DFT results

[r²SCAN] orthorhombic CaAu2P4 [Fddd, No. 70]: bulk over shear modulus = 3.75, longitudinal sound speed = 3.47 km/s, transverse sound speed = 1.54 km/s, mean sound speed = 1.73 km/s, Debye temperature = 185 K, minimum lattice thermal conductivity = 0.47 W/(m K)
[r²SCAN] RhPt2 [Immm] (remark: metallic, and in good metals electrons carry most of the heat): bulk over shear modulus = 2.50, longitudinal sound speed = 4.54 km/s, transverse sound speed = 2.32 km/s, mean sound speed = 2.60 km/s, Debye temperature = 314 K, minimum lattice thermal conductivity = 0.84 W/(m K)
[r²SCAN] rhombohedral Ba7Al(BO3)6 [R-3, No. 148] (remark: metallic, and in good metals electrons carry most of the heat): bulk over shear modulus = 2.54, longitudinal sound speed = 4.70 km/s, transverse sound speed = 2.39 km/s, mean sound speed = 2.68 km/s, Debye temperature = 326 K, minimum lattice thermal conductivity = 0.88 W/(m K)
[r2SCAN+rVV10] rhombohedral Rb3CuS2 [R-3c, No. 167]: bulk over shear modulus = 3.02, longitudinal sound speed = 3.11 km/s, transverse sound speed = 1.49 km/s, mean sound speed = 1.68 km/s, Debye temperature = 155 K, minimum lattice thermal conductivity = 0.33 W/(m K)
[r2SCAN+rVV10] Cu2As2Se5 [C2/m] (remark: metallic, and in good metals electrons carry most of the heat): bulk over shear modulus = 2.01, longitudinal sound speed = 3.16 km/s, transverse sound speed = 1.73 km/s, mean sound speed = 1.92 km/s, Debye temperature = 201 K, minimum lattice thermal conductivity = 0.45 W/(m K)
[r2SCAN+rVV10] CdMoTeO6 [P-421m]: bulk over shear modulus = 2.56, longitudinal sound speed = 4.23 km/s, transverse sound speed = 2.14 km/s, mean sound speed = 2.40 km/s, Debye temperature = 298 K, minimum lattice thermal conductivity = 0.82 W/(m K)
[r²SCAN] monoclinic NbO2F [Cc, No. 9]: bulk over shear modulus = 0.53, longitudinal sound speed = 4.46 km/s, transverse sound speed = 3.26 km/s, mean sound speed = 3.52 km/s, Debye temperature = 426 K, minimum lattice thermal conductivity = 1.0 W/(m K)
[r²SCAN] Sr2Ag3Sn [Pmc21] (remark: metallic, and in good metals electrons carry most of the heat): bulk over shear modulus = 2.40, longitudinal sound speed = 3.30 km/s, transverse sound speed = 1.71 km/s, mean sound speed = 1.91 km/s, Debye temperature = 190 K, minimum lattice thermal conductivity = 0.42 W/(m K)
[r²SCAN] rhombohedral K7BaY2B15O30 [R32, No. 155]: bulk over shear modulus = 4.50, longitudinal sound speed = 5.18 km/s, transverse sound speed = 2.14 km/s, mean sound speed = 2.43 km/s, Debye temperature = 299 K, minimum lattice thermal conductivity = 0.90 W/(m K)
[r²SCAN] tetragonal La4Sn2O [I4/mmm, No. 139] (remark: metallic, and in good metals electrons carry most of the heat): bulk over shear modulus = 2.05, longitudinal sound speed = 4.01 km/s, transverse sound speed = 2.18 km/s, mean sound speed = 2.43 km/s, Debye temperature = 233 K, minimum lattice thermal conductivity = 0.48 W/(m K)
[r²SCAN] tetragonal La2Pd4SnGe3 [P-4m2, No. 115] (remark: metallic, and in good metals electrons carry most of the heat): bulk over shear modulus = 3.26, longitudinal sound speed = 4.30 km/s, transverse sound speed = 2.01 km/s, mean sound speed = 2.26 km/s, Debye temperature = 247 K, minimum lattice thermal conductivity = 0.62 W/(m K)
[r²SCAN] tetragonal ZrMnNiSi2 [I-4m2, No. 119] (remark: metallic, and in good metals electrons carry most of the heat): bulk over shear modulus = 1.86, longitudinal sound speed = 6.42 km/s, transverse sound speed = 3.59 km/s, mean sound speed = 4.00 km/s, Debye temperature = 491 K, minimum lattice thermal conductivity = 1.3 W/(m K)
[r²SCAN] tetragonal Ca2RhPt3Al4 [P-4m2, No. 115] (remark: metallic, and in good metals electrons carry most of the heat): bulk over shear modulus = 3.12, longitudinal sound speed = 4.59 km/s, transverse sound speed = 2.18 km/s, mean sound speed = 2.45 km/s, Debye temperature = 276 K, minimum lattice thermal conductivity = 0.71 W/(m K)
[r²SCAN] tetragonal WNi2Zn [P4/mmm, No. 123] (remark: metallic, and in good metals electrons carry most of the heat): bulk over shear modulus = 2.22, longitudinal sound speed = 5.28 km/s, transverse sound speed = 2.80 km/s, mean sound speed = 3.13 km/s, Debye temperature = 404 K, minimum lattice thermal conductivity = 1.1 W/(m K)
[r²SCAN] TmAsSe [Pnma] (remark: metallic, and in good metals electrons carry most of the heat): bulk over shear modulus = 1.50, longitudinal sound speed = 4.37 km/s, transverse sound speed = 2.59 km/s, mean sound speed = 2.87 km/s, Debye temperature = 307 K, minimum lattice thermal conductivity = 0.69 W/(m K)
[r²SCAN] monoclinic YTiTaO6 [P2_1/c, No. 14]: bulk over shear modulus = 2.05, longitudinal sound speed = 6.56 km/s, transverse sound speed = 3.57 km/s, mean sound speed = 3.98 km/s, Debye temperature = 522 K, minimum lattice thermal conductivity = 1.5 W/(m K)
[r2SCAN+rVV10] tetragonal Ag2CdSiTe4 [I-42m, No. 121]: bulk over shear modulus = 3.44, longitudinal sound speed = 3.38 km/s, transverse sound speed = 1.55 km/s, mean sound speed = 1.74 km/s, Debye temperature = 165 K, minimum lattice thermal conductivity = 0.37 W/(m K)
[r²SCAN] Y2Rh3Ge5 [Ibam] (remark: metallic, and in good metals electrons carry most of the heat): bulk over shear modulus = 3.07, longitudinal sound speed = 4.95 km/s, transverse sound speed = 2.36 km/s, mean sound speed = 2.65 km/s, Debye temperature = 303 K, minimum lattice thermal conductivity = 0.79 W/(m K)
[r²SCAN] tetragonal CrNi12Zn3 [P4/mmm, No. 123] (remark: metallic, and in good metals electrons carry most of the heat): bulk over shear modulus = 2.19, longitudinal sound speed = 5.88 km/s, transverse sound speed = 3.13 km/s, mean sound speed = 3.50 km/s, Debye temperature = 469 K, minimum lattice thermal conductivity = 1.4 W/(m K)
[r²SCAN] tetragonal TiCuGe2 [P4/nmm, No. 129] (remark: metallic, and in good metals electrons carry most of the heat): bulk over shear modulus = 1.66, longitudinal sound speed = 5.64 km/s, transverse sound speed = 3.26 km/s, mean sound speed = 3.62 km/s, Debye temperature = 438 K, minimum lattice thermal conductivity = 1.1 W/(m K)
[r²SCAN] orthorhombic Ag5VS4F2 [Amm2, No. 38]: bulk over shear modulus = 8.82, longitudinal sound speed = 3.50 km/s, transverse sound speed = 1.10 km/s, mean sound speed = 1.25 km/s, Debye temperature = 139 K, minimum lattice thermal conductivity = 0.44 W/(m K)
[r²SCAN] MoIrP [Pnma] (remark: metallic, and in good metals electrons carry most of the heat): bulk over shear modulus = 2.03, longitudinal sound speed = 5.89 km/s, transverse sound speed = 3.21 km/s, mean sound speed = 3.58 km/s, Debye temperature = 444 K, minimum lattice thermal conductivity = 1.2 W/(m K)
[r2SCAN+rVV10] rhombohedral HgCdTeS [R3m, No. 160]: bulk over shear modulus = 3.76, longitudinal sound speed = 3.20 km/s, transverse sound speed = 1.42 km/s, mean sound speed = 1.60 km/s, Debye temperature = 154 K, minimum lattice thermal conductivity = 0.35 W/(m K)
[r²SCAN] La(CN2)F [P21/m]: bulk over shear modulus = 2.35, longitudinal sound speed = 5.45 km/s, transverse sound speed = 2.84 km/s, mean sound speed = 3.18 km/s, Debye temperature = 398 K, minimum lattice thermal conductivity = 1.1 W/(m K)
[r²SCAN] La3Ni2Zn2 [C2/m] (remark: metallic, and in good metals electrons carry most of the heat): bulk over shear modulus = 4.72, longitudinal sound speed = 3.18 km/s, transverse sound speed = 1.29 km/s, mean sound speed = 1.46 km/s, Debye temperature = 152 K, minimum lattice thermal conductivity = 0.39 W/(m K)
[r²SCAN] α-MnAs [P63/mmc] (remark: metallic, and in good metals electrons carry most of the heat): bulk over shear modulus = 1.57, longitudinal sound speed = 4.56 km/s, transverse sound speed = 2.68 km/s, mean sound speed = 2.97 km/s, Debye temperature = 341 K, minimum lattice thermal conductivity = 0.82 W/(m K)
[r²SCAN] monoclinic CuInHfS3 [P2_1/m, No. 11]: bulk over shear modulus = 2.36, longitudinal sound speed = 3.33 km/s, transverse sound speed = 1.73 km/s, mean sound speed = 1.94 km/s, Debye temperature = 207 K, minimum lattice thermal conductivity = 0.48 W/(m K)
[r²SCAN] orthorhombic TiCrSb [Pnma, No. 62] (remark: metallic, and in good metals electrons carry most of the heat): bulk over shear modulus = 2.04, longitudinal sound speed = 4.81 km/s, transverse sound speed = 2.62 km/s, mean sound speed = 2.92 km/s, Debye temperature = 330 K, minimum lattice thermal conductivity = 0.80 W/(m K)
[r²SCAN] monoclinic CaBeB2O5 [P2_1/c, No. 14]: bulk over shear modulus = 1.06, longitudinal sound speed = 7.19 km/s, transverse sound speed = 4.65 km/s, mean sound speed = 5.11 km/s, Debye temperature = 728 K, minimum lattice thermal conductivity = 2.1 W/(m K)
[r²SCAN] rhombohedral CrTi3Se6 [R-3, No. 148]: bulk over shear modulus = 1.27, longitudinal sound speed = 4.52 km/s, transverse sound speed = 2.80 km/s, mean sound speed = 3.09 km/s, Debye temperature = 335 K, minimum lattice thermal conductivity = 0.75 W/(m K)
[r2SCAN+rVV10] Y4AuAsTe2 [P2/m] (remark: metallic, and in good metals electrons carry most of the heat): bulk over shear modulus = 2.17, longitudinal sound speed = 4.07 km/s, transverse sound speed = 2.17 km/s, mean sound speed = 2.43 km/s, Debye temperature = 241 K, minimum lattice thermal conductivity = 0.52 W/(m K)
[r²SCAN] hexagonal Ca3NiAl3Ge2 [P-62m, No. 189] (remark: metallic, and in good metals electrons carry most of the heat): bulk over shear modulus = 1.30, longitudinal sound speed = 6.14 km/s, transverse sound speed = 3.79 km/s, mean sound speed = 4.18 km/s, Debye temperature = 459 K, minimum lattice thermal conductivity = 1.0 W/(m K)